Simulation summary

Crystal	Symmetry	Case	Method	E_opt (lowest bright exciton, with any SOC correction) [eV]
Ag(C3H4N2)2(BF4)	P-1	-	derived from HSE06, and from the Bethe-Salpeter equation (on r2SCAN's bands, from G0W0's gap), with any spin-orbit correction	4.90
Ge2TeO6	P-31m	gap: G0W0	derived from HSE06, and from the Bethe-Salpeter equation (on r2SCAN's bands, from G0W0's gap), with any spin-orbit correction	3.02